First-principles data

[DFT (PBEsol)] CoNi2Cl5Br in Cm (remark: doubtful: it includes the strain energy of another functional's geometry): ΔE_mix vs. Cm Ni3Cl5Br and Cm Co3Cl5Br = 2.968 meV atom⁻¹